DFT results

* calcium zinc phosphide (CaZn2P2) (#164): r2SCAN+rVV10 ΔEf -0.84 eV per atom
* barium cadmium zinc phosphide (Ba4CdZnP4) (#4): r2SCAN+rVV10 ΔEf -1.08 eV per atom
* SrNi2Sn2 (I4/mmm): r²SCAN ΔEf -0.39 eV per atom
* lithium chromium hydride (Li2CrH6) (#189): r²SCAN ΔEf -0.17 eV per atom
* BeGeAs2 (I-42d): HSE06 ΔEf -0.25 eV per atom
* CdI2-type manganous iodide: r2SCAN+U+rVV10 ΔEf -0.85 eV per atom; vs measured: formation enthalpy = -59.3 kcal/mol (298 K)
* cesium indium bromide (CsInBr3) (#164): r2SCAN+rVV10 ΔEf -1.38 eV per atom
* cubic perovskite KMnF3 (Pm-3m): HSE06 ΔEf -2.94 eV per atom